formula; space group; method; formation energy [eV/atom]
NaMg4; Pbcm; r²SCAN; 0.02